DD-PBE0 on HSE06 geometries run on silicon, vanadium at a substitutional site, charge -1, spin 1, about Td symmetry, nucleus: Si with 4 Si at 2.34 to 2.36 Å, 3.88 Å from the atom with the most spin, mean of 12 alike (remark: the isotropic part lacks core polarization) finished: isotropic ²⁹Si hyperfine coupling a = -12.9 MHz, axial ²⁹Si hyperfine coupling b (A∥ = a + 2b) = -0.38 MHz
PBEsol on HSE06 geometries run on beta-silicon nitride, Pt incorporated on the Si sublattice, charge -1, spin 1/2, about C1 symmetry, nucleus: Si with 4 N at 1.66 to 1.74 Å, 3.11 Å from the atom with the most spin (remark: the isotropic part lacks core polarization) finished: isotropic ²⁹Si hyperfine coupling a = -7.29 MHz, axial ²⁹Si hyperfine coupling b (A∥ = a + 2b) = -0.98 MHz
DD-PBE0 on HSE06 geometries run on 4H-silicon carbide, vacancy–vacancy defect pair (V_C–V_Si), 4H polytype, charge -3, spin 1/2, on the hexagonal site of C and the quasi-cubic site of Si, about Cs symmetry, nucleus: Si with 4 C at 1.87 to 1.90 Å, 6.2 Å from the atom with the most spin, mean of 2 alike (remark: the isotropic part lacks core polarization) finished: isotropic ²⁹Si hyperfine coupling a = -17.1 MHz, axial ²⁹Si hyperfine coupling b (A∥ = a + 2b) = -1.22 MHz
PBEsol on HSE06 geometries run on low quartz (silicon dioxide), C incorporated on the Si sublattice, charge +1, spin 1/2, about C1 symmetry, nucleus: Si with 4 O at 1.61 to 1.62 Å, 4.15 Å from the atom with the most spin (remark: the isotropic part lacks core polarization) finished: isotropic ²⁹Si hyperfine coupling a = -0.36 MHz, axial ²⁹Si hyperfine coupling b (A∥ = a + 2b) = -0.36 MHz
DD-PBE0 on HSE06 geometries run on orthorhombic disilicon dinitride oxide [#36], N-on-O antisite, charge +1, spin 1, about Cs symmetry, nucleus: Si with 4 N at 1.69 to 1.77 Å, 1.77 Å from the atom with the most spin, mean of 2 alike (remark: HSE06, which gave the structure, may spread the hole too far; the isotropic part lacks core polarization) finished: isotropic ²⁹Si hyperfine coupling a = 23.3 MHz, axial ²⁹Si hyperfine coupling b (A∥ = a + 2b) = -0.39 MHz
DD-PBE0 on HSE06 geometries run on HfSiO4 [I41/amd], N on O's site next to a vacancy of O, charge 0, spin 1/2, about Cs symmetry, nucleus: Si with 1 N at 1.63 Å and 2 O at 1.64 Å, with the most spin (remark: this charge is never the stable one; the isotropic part lacks core polarization) finished: isotropic ²⁹Si hyperfine coupling a = -286 MHz, axial ²⁹Si hyperfine coupling b (A∥ = a + 2b) = -36.6 MHz